Compound  Symmetry  Functional  Formation energy [eV per atom]
LiCuCdF6  P-31c  r²SCAN  -2.3
BaAg2SnTeS3  P1  r2SCAN+rVV10  -0.8
TlBiP2S7  P21/c  r²SCAN  -0.4
UTeI  Pmmn  r2SCAN+rVV10  -1.1